First-principles data

Lu3YO (space group Pm-3m) (external pressure of 0.5 GPa) was studied in PBEsol (remark: without LO-TO splitting), where its highest phonon wavenumber at q = 0 (without LO–TO splitting) equals 270 cm^-1.

Within PBEsol, NbNiCuAl (space group F-43m) (remark: without LO-TO splitting) is found to have a highest phonon wavenumber at q = 0 (without LO–TO splitting) of 290 cm^-1.

CsRbCaBr4 (space group I4mm) was studied in PET-MAD-S 1.6 (machine-learned potential) (remark: without LO-TO splitting), where its highest phonon wavenumber at q = 0 (without LO–TO splitting) equals 226 cm^-1.

Sc3CuIn3Si2 (space group P-62m) was studied in PET-OMAD-S (machine-learned potential) (remark: without LO-TO splitting), where its highest phonon wavenumber at q = 0 (without LO–TO splitting) equals 301 cm^-1.

Within GFN1-xTB (tight binding), In2Ga3AlN6 (space group P3m1) (remark: without LO-TO splitting) is found to have a highest phonon wavenumber at q = 0 (without LO–TO splitting) of 545 cm^-1.

Within PET-OMAD-S (machine-learned potential), Si2GeSn (space group Pmm2) (remark: without LO-TO splitting) is found to have a highest phonon wavenumber at q = 0 (without LO–TO splitting) of 450 cm^-1.

PdNi2Al (space group P4/mmm) (external pressure of 7.5 GPa) was studied in EAM (force field) (remark: without LO-TO splitting), where its highest phonon wavenumber at q = 0 (without LO–TO splitting) equals 332 cm^-1.

Within PBEsol, InAl4Sb5 (space group Imm2) (remark: without LO-TO splitting) is found to have a highest phonon wavenumber at q = 0 (without LO–TO splitting) of 316 cm^-1.